Q: What does DFT (LDA) give for monoclinic GeSi₃O₈ (space group C2, monoclinic) (-1.2% biaxial strain in the (001) plane)?
A: The theoretical band gap is 4.8 eV.

Task: estimate the PET-OMat-S (machine-learned potential) result for rhombohedral WGa₃In₃O₁₂ (space group R3, rhombohedral).
Answer: atomic volume 12 Å³ per atom

Task: estimate the DFT-PBEsol result for rhombohedral Ti₂Hf₂CN₃ (space group R3m, rhombohedral).
Answer: heat of formation -1.7 eV atom⁻¹

Q: What does PBE+U give for a sheet of SnNiO₂Cl₂ (+0.75% uniaxial strain along a shortest lattice vector)?
A: The magnetization M is 0.3 Bohr magnetons per atom.

Task: estimate the DFT-PBE result for alpha-PbCsI₃ (remark: without LO-TO splitting).
Answer: ω_max(Γ) 57 cm-1

Q: What does DFT-PBE give for rhombohedral Ga₂Ag (space group R3̄m, rhombohedral)?
A: The theoretical band gap is 0.0 eV.

Task: estimate the SevenNet-l3i5 (machine-learned potential) result for tetragonal FeHgBa₂S₄ (space group P4/mmm, tetragonal) (remark: without LO-TO splitting).
Answer: ω_max(Γ) 359 cm-1

Q: What does DFT-PBE give for tetragonal Cs₂ClBr (space group P4/mmm, tetragonal)?
A: The heat of formation is -1.9 eV atom⁻¹.